compound & symmetry & case & theory & remark & result \\
\hline
rubidium niobium oxide RbNbO3 & R3m, rhombohedral & lattice parameters set to KNbO3 values & PBEsol & - & nearest-neighbor distance averaged over all atoms 2.078 angstrom; average of the 12 shortest interatomic distances from the Rb site 2.831 angstrom \\
Cu2HgSnSe3Te & Cm, monoclinic & -1.5% isotropic strain within the (010) plane & r2SCAN & without LO-TO splitting & top zone-centre optical mode 226 cm^-1 \\
Zr2S & P63/mmc & +0.75% uniaxial strain along [0001] & GFN1-xTB (tight binding) & - & atomic volume 24.9 Å³/atom \\
Rb2Sc2F4Br3Cl & I4mm & - & HSE06 & - & B0 41 GPa \\
indium arsenide In3As2 & R-3m, rhombohedral & - & GFN1-xTB (tight binding) & - & lowest q = 0 optical phonon frequency ν_opt (minus sign if imaginary) 114.6 cm^-1 \\
Mg-Pt-Cu compound Mg2PtCu & I4/mmm, tetragonal & lattice parameters set to Mg2PtPd values & PBEsol & - & ab-plane ρ × λ 8.980 10⁻¹⁶ Ω m²; ρλ along the c-axis 8.632 10⁻¹⁶ Ω m² \\
Ir-Mg compound Ir3Mg & Cmmm, orthorhombic & - & r2SCAN & - & electrical resistivity at 300 K 16.0 μΩ cm \\
Ti-Nb-Ni-Zn compound TiNbNi2Zn2 & P-3m1, trigonal & -2% axial strain in the [1-100] direction & r2SCAN & - & N(E) within ~0.2 eV of EF 0.420 states/eV per atom; strain energy per atom 4.225 meV atom⁻¹; uniaxial stress (tension positive) -5.094 GPa \\